| compound | space group | case | functional | remark | substitution energy E_sub [eV] |
|---|---|---|---|---|---|
| Sc3Cu4Sn2 | P31m | Fe substituting for Cu (9-fold site), 1 in 12 | vdW-DF-cx | doubtful: it includes the strain energy of another functional's geometry | 1.11 |
| Ti3Si5C8 | #6 | Ge substitutional on C (site 3 of 8), 1 in every 16 substituted | rVV10 | doubtful: it includes the strain energy of another functional's geometry | 3.45 |
| Li4SrAs2 | #166 | S substitutional on As, 1 in every 14 substituted | optB88-vdW | doubtful: it includes the strain energy of another functional's geometry | -0.88 |
| InAl2BP4 | #160 | Si substitutional on Al (site 1 of 2), 1 in every 8 substituted | r²SCAN+rVV10 | - | 1.66 |
| HfZr5N5 | P-1 | Sn substituting for Zr (site 3 of 3), 1 in 15 | r²SCAN | - | 5.46 |
| InAlO3 | R3 | Sn substituting for Al (site 2 of 2), 1 in 8 | PBEsol | - | 4.80 |
| CaLa2CSn | #10 | In substitutional on Sn, 1 in every 6 substituted | HSE06 | doubtful: it includes the strain energy of another functional's geometry | 1.20 |
| Cs2ThCl6 | #225 | Ba substitutional on Cs, 1 in every 8 substituted | AM05 | doubtful: it includes the strain energy of another functional's geometry | 1.38 |
| ScAl2CNO | #166 | Ti substitutional on Sc (next to 6 C), 1 in every 6 substituted | PBEsol | - | 0.48 |
| K2PbSeTe | #2 | Ge substitutional on Pb, 1 in every 6 substituted | MACE-MPA-0 (machine-learned potential) | - | 0.39 |
| arsenic(III) selenide | #12 | Co substitutional on As (3-fold site), 1 in every 12 substituted | r²SCAN+rVV10 | - | 0.53 |
| 1T-vanadium(IV) selenide | - | Sb substitutional on Se, 1 in every 18 substituted | rVV10 | - | 1.15 |